Calculated properties

DD-RSH-CAM with spin-orbit coupling run on RbSb (P212121), using the r2SCAN-rVV10 relaxed structure finished: theoretical least direct gap = 1.36 eV; vs experiment: band gap 0.88 eV